We ran r²SCAN+rVV10 on initially bare Ir(111), after adsorbing 5.2 O per nm² (0.76 nm² cell) and found that its number of back bonds broken in the simulation cell is 0. We ran r²SCAN+rVV10 on W(110) + 1.2 S/nm² (adsorbed on the bare surface) (simulation cell with a 0.85 nm² cross-section parallel to the surface) and found that its number of back bonds broken in the simulation cell is 0. When a structurally rearranged, initially clean (001) face of monoclinic ZrO2 with 2.8 oxygen atoms per square nanometer each replaced by 2 Cl (simulation cell with a 1.07 nm² cross-section parallel to the surface) is calculated with r²SCAN+rVV10 (remark: a rebuilt layer, which a real surface needn't reach), the number of back bonds broken in the simulation cell is 4. We ran r²SCAN+rVV10 on H-adsorbed β-Si3N4(10-10) (6.0 atoms/nm² added to the pristine surface) (simulation cell with a 1.32 nm² cross-section parallel to the surface) (remark: a rebuilt layer, which a real surface needn't reach) and found that its number of back bonds broken in the simulation cell is 3. When GaN (10-10) slab with every top Ga bonded to one NH2 and every top N to one H, after swapping 2.0 NH2/nm² for Cl (simulation cell with a 0.99 nm² cross-section parallel to the surface) is calculated with r²SCAN+rVV10, the number of back bonds broken in the simulation cell is 0. We ran r²SCAN+rVV10 on hexagonal La2O3(0001) + 3.3 HF/nm² (adsorbed on the bare surface) (simulation cell with a 1.20 nm² cross-section parallel to the surface) (remark: a rebuilt layer, which a real surface needn't reach) and found that its number of back bonds broken in the simulation cell is 21. We ran r²SCAN+rVV10 on initially bare ZrN(100) after substitution of 9.5 N/nm² by O (simulation cell with a 0.84 nm² cross-section parallel to the surface) and found that its number of back bonds broken in the simulation cell is 0.